PET-OMat-S (machine-learned potential) gives WSiC2 (P3m1, no. 156) (biaxially strained by -0.5% in the (0001) plane) an elastic strain energy of 0.702 meV atom⁻¹ and a ⟨σ∥⟩ (tension positive) of -1.949 GPa.